Simulation summary

| formula | symmetry | case | theory | remark | result |
|---|---|---|---|---|---|
| Fe2MnPd3Ni2 | Pmmm | - | LDA | not the ground state | mean atomic volume 12.0 A^3/atom |
| ZrW2TaSi8 | C222 | - | r²SCAN+rVV10 | - | electronic DOS in a window of about ±0.4 eV centered on the Fermi energy 0.282 states/eV per atom |
| MgCdPI | P3m1 | +0.5% biaxial strain in the (0001) plane | PBEsol+D3(BJ) | - | frequency of the lowest Γ-point optical mode (negative values denote imaginary frequencies) 28.65 cm-1 |
| InGaS2 | P4/mmm | - | PBEsol | - | bulk modulus K 70 GPa |
| ZrSn3S6Te2 | Cm | ε_biax = +1.2% in the (001) plane | PET-OMAD-S (machine-learned potential) | - | mean atomic volume 26.0 A^3/atom |
| Sn3N4 | I-43d | - | PBEsol | doubtful: the gap is so narrow that the bands may be inverted | hole effective mass (harmonic mean over directions) 0.908 mₑ |
| ZrPtSi | F-43m | - | HSE06 | - | calculated band gap 1.74 eV |
| Tl2LiFeF6 | P-3m1 | - | PBE | - | frequency of the lowest Γ-point optical mode (negative values denote imaginary frequencies) -28.33 cm-1 |
| Ca6BiSiN2 | Fm-3m | - | SCAN | - | electronic DOS in a window of about ±0.2 eV centered on the Fermi energy 0.486 states/eV per atom |
| B5AlN5P | P3m1 | - | MACE-MPA-0 (machine-learned potential) | - | mean atomic volume 7.6 A^3/atom |
| layered perovskite Sr2RuO4 | I4/mmm | -2.25% equibiaxial strain in (001), other strain components zero | PBEsol | - | electronic DOS in a window of about ±0.2 eV centered on the Fermi energy 0.410 states/eV per atom; energy relative to the unstrained structure 19.29 meV per atom; direction-averaged in-plane stress σip (positive for tension) -10.72 GPa |
| Ru2Ni | P4/nmm | ε_biax = -1% in the (100) plane | PBEsol | - | mean atomic volume 12.3 A^3/atom |